{"compound": "Hf", "space_group": "P63/mmc, No. 194", "system": "[10-10] tensile deformation with full transverse and shear relaxation", "method": "r2SCAN", "remark": "past the first instability in r2SCAN", "distance between the Hf-Hf neighbours that the load stretches most (at 22.5% tensile strain) [Å]": 3.724, "distance between the Hf-Hf neighbours that the load stretches most (at 25% tensile strain) [Å]": 3.787, "distance between the Hf-Hf neighbours that the load stretches most (at 27.5% tensile strain) [Å]": 3.851}